First-principles data

compound  symmetry  functional  result
RbAgLaBr5  C2/c  r²SCAN+rVV10  energy above the convex hull 94 meV/atom; cohesive energy (E_coh) 3.64 eV per atom; theoretical density 4.16 g/cm3
C28H24HgN2O2S2  P-1  r²SCAN+rVV10  occupation n_2p per N atom 3.6; occupied N 2p band center relative to the valence band maximum -5.55 eV; occupation n_1s per H atom 0.7; occupied H 1s band center relative to the valence band maximum -5.95 eV; occupation n_5d per Hg atom 9.9; occupied Hg 5d band center relative to the valence band maximum -6.08 eV
YAgGe2S6  C2/c  r2SCAN  calculated energy gap 1.81 eV
ordered Ba0.5Ca0.5Pd2  F-43m  r2SCAN  mean atomic volume 20.2 A^3/atom
Cs2CdCrBr6  I4/mmm  HSE06  max. abs. magnetic moment per Cr atom (within atomic spheres) 3.57 μB
Ca3WN3  P63/m  r2SCAN  mean net atomic charge of Ca from Bader analysis 1.42 e; mean net atomic charge of W from Bader analysis 1.19 e; mean net atomic charge of N from Bader analysis -1.78 e
Nb4AuC2O  P-6m2  r2SCAN  interband contribution to ε2 at 3 eV 15; interband contribution to ε2 at 5 eV 7.9
SrCu3Hf4O12  Im-3  r²SCAN shifted to the HSE06 gap  photon energy at which the direct absorption coefficient reaches 10 μm⁻¹ 4.05 eV; α_direct at λ = 589 nm 0.00 per μm; theoretical maximum power conversion efficiency of a 0.5 μm thick solar cell from direct absorption 0.0 %
CrNi3Pt4  I4/mmm  r2SCAN  magnetic moment 0.03 Bohr magnetons per atom
Sc8PdAg2  C2/m  r2SCAN  DOS at EF 0.57 per eV per atom
Nb2Rh9Zn  P4/mmm  r2SCAN  wavelength of the reflectance dip 510 nm; reflectance R(λ_dip) 63 %
NbNi2Ir  P4/mmm  r2SCAN  abs. cross section per particle volume (small sphere in water, 400–700 nm) 7.1 μm²/μm³; abs. cross section per particle volume (small sphere in water, 700–1350 nm) 1.9 μm²/μm³